Calculations on Mg2Ni3As (space group R-3m, no. 166) with r2SCAN yield a density of states within about 0.2 eV of the Fermi level of 0.514 states/eV per atom, a Drude plasma energy (mean over directions) of 4.977 eV, a Drude plasma energy (in the basal plane) of 3.522 eV, a Drude plasma energy (along c) of 7.035 eV, a resistivity times mean free path, ρλ (mean over directions) of 11.04 10⁻¹⁶ Ω m² and a resistivity times mean free path, ρλ (in the basal plane) of 18.45 10⁻¹⁶ Ω m².
With revTPSS, we obtain for HfZrCN (space group P-6m2, no. 187) a density of states within about 0.2 eV of the Fermi level of 0.246 states/eV per atom.